Simulation summary

Er2Te4O11 [#15]
functional: r2SCAN
nearest-neighbour bond length d(Te–O): 1.84 Å
nearest-neighbour bond length d(Er–O): 2.22 Å

Na2Np2O7 [C2/m]
functional: r²SCAN+U
Np 6d electron count per atom (filled states): 1.7
mean energy of the filled neptunium 6d states measured from the valence band edge: -3.52 eV
Np 5f electron count per atom (filled states): 3.6
mean energy of the filled neptunium 5f states measured from the valence band edge: -1.60 eV
O 2p electron count per atom (filled states): 4.5
mean energy of the filled oxygen 2p states measured from the valence band edge: -2.50 eV